DFT results

Task: estimate the r2SCAN-D4/SMD//B3LYP-D4 with 12 explicit outer waters result for the aqueous equilibrium [RuO(OH)4] + H2O2 ⇌ [RuO(O2)(OH)2(H2O)] + H2O (ligand, in any protonation state: peroxide) (remark: not checked against measurements, and ωB97M-V/SMD's mean absolute error on binding constants is 1.8 log units; a structure keeps a stray imaginary mode; a ligand is largely a radical, so the oxidation state is only formal).
Answer: log K at 25 °C 4.5

Q: What does PBE0-D3(BJ)//ωB97X-D3(BJ) give for the gas-phase electron-impact dissociative ionization GeOBr + e⁻ → Br⁺ + GeO + 2e⁻ (remark: not checked against measurements)?
A: The Eth (thermochemical, 0 K) is 12.87 eV.

Q: What does rev-vdW-DF2 give for dissociation of adsorbed SiI2 into adsorbed SiI and an adsorbed I atom on Ni-terminated δ-Ni2Si(100) (axes b < a < c) (remark: not checked against measurements; a bond is so stretched that an adsorbate may be little more than its pieces)?
A: The reaction energy at infinite separation of the adsorbed species is -0.40 eV.

Task: estimate the scalar-relativistic ωB97M-V result for an isolated Mn⁰–As⁰ atom pair (lowest-energy electronic solution found, vs. two non-interacting atoms) (remark: not checked against measurements).
Answer: interaction energy at a separation of 2 Å -0.137 eV and interaction energy at a separation of 2.2 Å -0.693 eV

Q: What does r²SCAN give for an O atom (neighbours Ga at 1.83 Å (which has 4 O), Ga at 1.85 Å (4 O), Ga at 1.99 Å (4 O); 2.99 Å from the defect) at an O vacancy holding one H (charge 0; as H on metal; the missing O was bonded to 3 Ga; nearest metals Ga at 1.9 Å, Ga at 2.0 Å, Ga at 2.4 Å, Ga at 3.4 Å and Ga at 3.6 Å) in amorphous Ga2O3 (remark: not checked against measurements; a learned potential made the glass; it may ionize in a larger cell; this form is never the stable one in HSE06)?
A: The A_iso(¹⁷O) is -193 MHz, the principal value of A(¹⁷O) with the smallest magnitude is -188 MHz, the intermediate-magnitude principal value of the ¹⁷O hyperfine tensor is -188 MHz and the principal ¹⁷O hyperfine coupling constant of largest magnitude is -204 MHz.

Task: estimate the r2SCAN+rVV10 result for isolated Ta atom on a suspended pristine InSe monolayer (at the relaxed adatom position) (remark: this method missed its lab check; the atom pulls one of the sheet's from its place).
Answer: d⊥ from the sheet mid-plane 2.90 Å

Q: What does optB88-vdW//rev-vdW-DF2 give for the reaction CH3F* → CH3* + F* on Ru/Si-terminated CsCl-type RuSi(110) (remark: not checked against measurements)?
A: The reaction energy at infinite separation of the adsorbed species is -1.20 eV.

Q: What does DD-PBE0 on HSE06 geometries give for C on O's site in monoclinic ZrO2 (space group P21/c) (charge -1, spin 1/2, on the O site with 4 Zr at a mean 2.21 Å, about C1 symmetry, nucleus: Zr with 6 O at 2.07 to 2.32 Å and 1 C at 2.19 Å, 2.19 Å from the atom with the most spin) (remark: this charge is never the stable one; the isotropic part is numerically unsure by about 3 MHz; the isotropic part lacks core polarization)?
A: The isotropic ⁹¹Zr HFCC is -36.0 MHz.

Q: What does r2SCAN on r2SCAN+rVV10 geometries give for the reaction Si-O + HCl → Si-Cl + H-O of one molecule with one Si-O bond in a-SiOC (9 at.% C, H-free, Si42C10O64 supercell) (for one 1.7 Å Si–O bond selected for low transition-state energy, attacked Si coordinated by 3 O and 1 C, leaving O by 2 Si, Si–O–Si angle 125°) (remark: the same calculation in r2SCAN+rVV10 missed its lab check on reaction energies; the glass is a bond-switching model)?
A: The net reaction energy E_rxn (reference: molecule in vacuum and empty glass matrix, negative values favorable) is -0.73 eV.

Q: What does r2SCAN+rVV10//rev-vdW-DF2 give for an adsorbed Cl atom on the Si-terminated tetragonal MoSi2(112) surface precovered with 7.3 Si atoms/nm² (A = 1.24 nm²) (remark: the same calculation in rev-vdW-DF2 missed its lab check on clean surfaces; the surface itself rearranges; the layer rearranges into a lower form than its reference; the search may have missed a lower arrangement of the layer)?
A: The ΔE_ads (negative for stable adsorption) is -3.78 eV and the adsorption energy relative to that on the clean surface (positive = destabilized) is 0.09 eV.

Task: estimate the r2SCAN+rVV10 result for the initially clean α-Al2O3(0001) surface with 2.9 O atoms per nm² each replaced by 2 Cl (cell area 1.37 nm²).
Answer: vacuum-referenced valence-band maximum (VBM) of the slab -8.06 eV and lowest unoccupied state of the slab, referenced to the vacuum level -3.90 eV

Q: What does r2SCAN + T-matrix and Boltzmann transport give for La on Ga's site in ZnInGaO4 (space group R3m) (ordered model, neutral, 1e20 defects/cm³) (remark: this method missed its lab check; the real, disordered material conducts heat much less well)?
A: The mean phonon scattering rate at 0.5 THz due solely to defect-induced IFC changes is 0.016 ns⁻¹, the mean phonon scattering rate at 1 THz due solely to defect-induced IFC changes is 0.31 ns⁻¹, the mean phonon scattering rate at 1.5 THz due solely to defect-induced IFC changes is 2.6 ns⁻¹, the mean phonon scattering rate at 2 THz due solely to defect-induced IFC changes is 77 ns⁻¹, the mean phonon scattering rate at 3 THz due solely to defect-induced IFC changes is 70 ns⁻¹ and the mean phonon scattering rate at 4 THz due solely to defect-induced IFC changes is 52 ns⁻¹.

Task: estimate the r2SCAN+rVV10 result for one H2O molecule in phosphosilicate glass (PSG) with P:Si = 1:8 (Si32P4O74 model) (static structure, most stable location in one simulation box, center-to-nearest-atom distance in undisturbed glass: 1.96 Å, shortest contact: H···O 1.63 Å) (remark: the glass is a bond-switching model).
Answer: largest harmonic wavenumber of the guest species with the host immobilized 3700 cm-1, guest harm. vib. freq. (2nd highest, glass fixed) 2980 cm-1, 3rd highest harmonic normal-mode frequency of the gas species with the glass network fixed 1570 cm-1, 4th highest harmonic normal-mode frequency of the gas species with the glass network fixed 1050 cm-1, 5th highest harmonic normal-mode frequency of the gas species with the glass network fixed 770 cm-1 and 6th highest harmonic normal-mode frequency of the gas species with the glass network fixed 540 cm-1

Q: What does GGA-PBEsol give for the Cu vacancy on fcc Cu(210) (in a larger cell of 180 sites, ideal cut) (remark: the same calculation in r2SCAN missed its lab check on pure metals' adatoms; this ideal face wouldn't be stable in equilibrium)?
A: The energy barrier to migration parallel to [001] is 0.64 eV and the hopping barrier across [001] is 0.76 eV.

Q: What does LAK give for HfCoP (space group Pnma, no. 62) (after r2SCAN structural relaxation, unit cell with b < a < c) (remark: its Fermi surface is small, so slight doping could change this greatly)?
A: The mean Fermi velocity vF is 2.67 ×10⁵ m/s.

Q: What does CCSD(T)//ωB97X-D3(BJ) give for the gas-phase ion-pair formation e⁻ + SnEt2 → SnEt⁺ + C2H5⁻ + e⁻ (remark: not checked against measurements)?
A: The Eth (thermochemical, 0 K) is 9.13 eV.

Task: estimate the HSE06 on r2SCAN geometries result for a Ga atom (bonded to 4 O; 3.92 Å from the defect) at interstitial H (charge -1; as H on metal; nearest metals In at 1.8 Å, In at 2.0 Å, Ga at 2.8 Å, In at 3.0 Å and In at 3.6 Å) in non-crystalline In-Ga oxide of metal composition In:Ga = 1:2 (remark: such values missed their lab check; a learned potential made the glass; usually not the lowest form at this charge; includes a lasting rearrangement of the glass).
Answer: ⁷¹Ga quadrupolar coupling constant C_Q -9.9 MHz

Task: estimate the ωB97M-V/SMD//B3LYP-D4 result for the first transition state in the aqueous cleavage of the Si-O bond of Si(OH)3-OSi(OH)3 (a cluster model of SiO2) by HF with acetic acid (3 further explicit waters, etchant at 1 mol/L, its parts already together, associative path; at this point: Si-F forms).
Answer: Wiberg bond index (WBI) for the Si-O bond to the departing group 0.69, IAO charge on the central Si atom 1.92 e, net atomic charge of the leaving O from IAO population analysis -1.01 e and Wiberg bond order of the Si–F bond being formed 0.19

Q: What does r2SCAN-D4/SMD//B3LYP-D4 give for the splitting of the germanium–hydrogen bond of GeH(SiH3)2–H (a cluster mimicking SiGe) by HF dissolved in water (3 additional explicit water molecules, 1 M etchant, direct pathway without adduct formation) (remark: this method missed its lab check; ωB97M-V's barriers for Ge and SiGe are far above those from measured etch rates)?
A: The free energy of activation ΔG_act (25 °C, max. rise from reactants or any prior minimum) is 130.9 kJ/mol and the log10 k (Eyring, per bond, k in s⁻¹, 25 °C, 1 M etchant) is -10.1.

Task: estimate the rev-vdW-DF2 result for Al(hfac)(CH3)2 adsorbed on Rh(211) (hfac: hexafluoroacetylacetonate) (remark: this method missed its lab check; some starts fell apart, so it may be short-lived).
Answer: ΔE_ads (negative for stable adsorption) -2.69 eV and formation energy E_f with respect to solid aluminum and gaseous CH4, H2O, HF and H2 6.47 eV

Q: What does r2SCAN-D4/SMD//B3LYP-D4 with no outer waters and a literature proton hydration energy give for the aqueous equilibrium [Mn(H2PO4)(H2O)5]⁺ ⇌ [Mn(HPO4)(H2O)5] + H⁺ (ligand, in any protonation state: phosphate) (remark: the same calculation in ωB97M-V/SMD missed its lab check; the method's mean absolute error on like measurements is 4.0 log units)?
A: The −log₁₀ Ka (T = 25 °C) is 5.6.

Q: What does PBE0-D3(BJ)//ωB97X-D3(BJ) give for Br-atom loss on electron ionization of gaseous SiHClBr (products: SiHCl⁺ + Br + 2 e⁻) (remark: not checked against measurements)?
A: The Eth (thermochemical, 0 K) is 11.86 eV.

Task: estimate the HISS result for Au_{i} in α-quartz silica (net spin moment: 0 μB for charge +1, 1 μB for charge 0) (remark: one charge is never the lowest (negative U); such values missed their lab check).
Answer: luminescence band width at 0 K for capture of an electron by the defect with charge +1 0.59 eV and PL FWHM (0 K, hole capture, initial charge 0) 0.56 eV

Q: What does TASK give for O-deficient site (V_O) with added N close to the a-HfO2/a-InGaZn4O7 interface (d_int = 0.6 Å (in a-InGaZn4O7, from interface #1)) (remark: one site in one model; the glass itself may hold the carrier; the same calculation in HSE06 missed its lab check)?
A: The ε(+1/-1) − E_VBM, a-InGaZn4O7 is 0.73 eV.

Task: estimate the r2SCAN-D4//ωB97X-D3(BJ) result for the gas-phase dissociative ionization e⁻ + c-C5H10 → C5H9 (SMILES [CH]1CCCC1) + H⁺ + 2 e⁻ (parent molecule: cyclopentane).
Answer: Eth (thermochemical, 0 K) 17.41 eV

Q: What does rev-vdW-DF2 give for subsurface interstitial N under the Pt(111) surface (2.1 N atoms/nm², most stable site 2.15 to 4.3 Å deep)?
A: The frequency ν of the softest of the three localized N modes with the host held fixed is 648 cm-1, the N vibrational frequency (second highest of three modes, frozen lattice) is 650 cm-1 and the vibrational wavenumber of N in the frozen host (highest of its three modes) is 661 cm-1.

Q: What does ωB97M-V//PBE0-D3(BJ) give for the gas-phase reaction PH2(OEt) → PH3 + MeCHO (remark: not checked against measurements)?
A: The ΔH‡_298K for a single step is 321.2 kJ/mol, the Gibbs free energy of activation at 298 K and 1 bar (one step) is 321 kJ/mol, the Gibbs free energy of activation at 500 K and 1 bar (one step) is 321 kJ/mol and the Gibbs free energy of activation at 700 K and 1 bar (one step) is 320 kJ/mol.

Q: What does r2SCAN+rVV10 give for anatase TiO2 with 1 Y for Ti and 1 Cl for O in 16 formula units (lowest arrangement found, stress-free, space group Pm) (remark: not checked against measurements)?
A: The O contribution to the valence band maximum is 0.92 and the proportion of the conduction band edge derived from titanium states is 0.97.

Task: estimate the r2SCAN+rVV10//rev-vdW-DF2 result for PhEt adsorbed on Mo(110) (PhEt: ethylbenzene) (remark: the same calculation in rev-vdW-DF2 missed its lab check).
Answer: ΔE_ads (negative for stable adsorption) -2.95 eV and formation energy (reference species: CH4(g), H2(g)) 5.63 eV

Q: What does r2SCAN+rVV10 give for a free-standing (100) slab of nonpolar orthorhombic (Pbcn) Hf0.5Zr0.5O2 with 2 cation layers (Miller indices referred to a 4.9 × 5.7 × 5.2 Å cell, alternating Hf and Zr planes, clean surface) (remark: not checked against measurements; the film left that phase as it relaxed, and what it became depends on the search)?
A: The interlayer separation Δz between cation planes 1 and 2 (plane 1 at the surface, two-face average) is 2.705 Å.

Task: estimate the transition-state theory on r2SCAN+rVV10 (no better than guessing on published processes) result for the initial uptake of Ge2H6 with no inhibitor on Si0.5Ge0.5(100)-(2×1), with one Cl on each dimer atom versus amorphous SiO2 with 4.1 OH per nm² (precursor pressure of 10 Pa) (remark: this method missed its lab check on sticking probabilities; first steps on ideal surfaces, not a film's selectivity; one patch of a glass that a learned potential made; the limits are for a further step that takes 1 s or no time; the slab has a lower form; this approach missed its lab check on selectivity; uptake on Cl-terminated SiGe may be too low).
Answer: lower bound on log₁₀ of the uptake rate on Cl-passivated SiGe relative to that on SiO2 (T = 400 °C) -5.3, lower bound on log₁₀ of the uptake rate on Cl-passivated SiGe relative to that on SiO2 (T = 500 °C) -6.4, lower bound on log₁₀ of the uptake rate on Cl-passivated SiGe relative to that on SiO2 (T = 600 °C) -7.1, upper bound on log10 of the uptake rate ratio of Cl-terminated SiGe to SiO2 at 400 °C 0.3, upper bound on log10 of the uptake rate ratio of Cl-terminated SiGe to SiO2 at 500 °C 0.3 and upper bound on log10 of the uptake rate ratio of Cl-terminated SiGe to SiO2 at 600 °C 0.3

Q: What does r²SCAN give for o-ZrO2 (Pca2₁, polar) with 1.56% of O sites vacant and uncompensated (-2% biaxially strained (001) film, modeled with a cell of Zr32O63) (remark: not checked against measurements)?
A: The tr(ε^S)/3 (static, relative) is 24.1, the low-frequency dielectric constant along the growth direction at constant strain is 26.6, the mean electronic dielectric constant is 5.26, the static dielectric constant along the long a axis at fixed strain is 20.7, the clamped static relative permittivity along b is 25.0 and the κ along the polar axis c (static, fixed strain) is 26.6.